{"formula": "Zn4Se3O", "sg": "P-43m, No. 215", "xc": "PBEsol", "cell volume per atom [Å^3/atom]": 19.3}
{"formula": "GeSi2C2Sn(11-20)", "sg": "P3m1, No. 156", "case": "thickness t = 3.5 Å", "xc": "r2SCAN+D3(BJ)-ATM", "ionisation energy [eV]": 4.87}
{"formula": "TaC", "sg": "F-43m", "xc": "r2SCAN", "ΔHf [eV per atom]": -0.25, "expt.": "TaC (fcc, Fm-3m): formation enthalpy -150.7 kJ/mol (298 K)"}
{"formula": "ordered Mg0.5Zn0.5Cl2", "sg": "P2/m, No. 10", "xc": "GLLB-SC", "calculated VBM–CBM gap [eV]": 6.91}
{"formula": "ordered Zr0.5Ti0.5C(010)", "sg": "Pmmn, No. 59", "case": "thickness t = 9.0 Å", "xc": "PBEsol", "γ_surf [J m⁻²]": 1.74}
{"formula": "Zn3S2Se", "sg": "P3m1, No. 156", "case": "In dopant on a Zn site (site 6 of 6), on 1 of 18 sublattice sites", "xc": "rSCAN", "remark": "doubtful: it includes the strain energy of another functional's geometry", "substitutional energy [eV]": 1.98}
{"formula": "ordered Hf0.5Zr0.5C(11-20)", "sg": "R-3m, No. 166", "case": "thickness t = 6.6 Å", "xc": "PBEsol", "mean nearest-neighbour (NN) spacing [Å]": 2.164, "film thickness t from the outermost nuclear positions [Å]": 4.706, "shortest interatomic distance d_min [Å]": 2.146}
{"formula": "ScFeCl6", "case": "sheet", "xc": "PBEsol", "calculated VBM–CBM gap [eV]": 0.78}
{"formula": "PbFCl(11-20)", "sg": "P63/mmc, No. 194", "case": "thickness t = 4.3 Å", "xc": "LDA", "remark": "doubtful: it includes the strain energy of another functional's geometry", "γ_surf [J m⁻²]": 0.43}
{"formula": "IrPt2NiAl4", "sg": "Pmm2, No. 25", "case": "Cd dopant on an Al site (next to 6 Al, 2 Ir and 6 Pt), 12.5% Cd substitution", "xc": "PBE", "average DOS within approximately ±0.4 eV of the Fermi level [states/eV per atom]": 0.358}
{"formula": "MnZn3S4", "sg": "Pm-3m, No. 221", "xc": "PET-OMat-S (machine-learned potential)", "bulk modulus K [GPa]": 82}
{"formula": "zinc-blende GaN", "case": "Eu dopant on a Ga site, on 1 of 16 sublattice sites", "xc": "PBE", "substitutional energy [eV]": 0.98}
{"formula": "AuAlTe2(11-20)", "sg": "P3m1, No. 156", "case": "thickness t = 8.8 Å", "xc": "BLYP", "remark": "doubtful: it includes the strain energy of another functional's geometry", "γ_surf [J m⁻²]": -0.21}
{"formula": "chalcopyrite AgAlTe2(110)", "case": "thickness t = 13.2 Å", "xc": "PBEsol", "conduction band minimum below the vacuum level [eV]": 3.95}
{"formula": "CoNi3Si2", "sg": "Pmc21, No. 26", "case": "Sb dopant on a Si site (next to 4 Co and 6 Ni), on 1 of 8 sublattice sites", "xc": "r2SCAN", "lattice parameter a [Å]": 3.693, "b [Å]": 7.081, "c lattice constant [Å]": 5.050, "average distance from the dopant site to its 10 nearest neighbors [Å]": 2.512, "volumetric strain based on volume per atom [%]": 3.980}
{"formula": "CuIrAl", "sg": "Pmmm, No. 47", "case": "neutral C interstitial, vs. pure elements, 24 atoms/cell", "xc": "PBEsol", "energy of formation [eV]": 1.45}